Computed values

Task: estimate the transition-state theory on ωB97M-V//r2SCAN+rVV10 result for the reaction O-H* + Ru(EtCp)2 → O-Ru(EtCp)* + EtCpH (Ru(EtCp)2 = bis(ethylcyclopentadienyl)ruthenium) at a full inhibitor layer of acetylacetone (enol) (bound by Hacac → C5H7O2* + H*; 0.7 per nm²) on amorphous SiO2 with 4.1 OH per nm² (1.45 nm² cell, gas at 10 Pa) (remark: not checked against measurements; one patch of a glass that a learned potential made; the slab has a lower form; with estimated vibrations).
Answer: Arrhenius activation energy for reaction from the adsorbed state (250 °C) 2.26 eV, common logarithm of the forward reaction rate coefficient (per second, from the adsorbed state) at 250 °C -10.7, decadic logarithm of the reverse reaction rate constant, k in s⁻¹, at 250 °C 1.5, E$_{A}$ (Arrhenius) for volatile product desorption at 250 °C 1.89 eV, base-10 logarithm of the product desorption rate constant in s⁻¹ at 250 °C -0.5 and log10 of the forward turnover frequency in s⁻¹ at 250 °C, neglecting the reverse reaction -15.1